{"compound": "Ir4PdV5", "space_group": "No. 123", "system": "on the lattice of Nb5Ir4Pd", "method": "r2SCAN meta-GGA", "calculated energy gap [eV]": 0.0}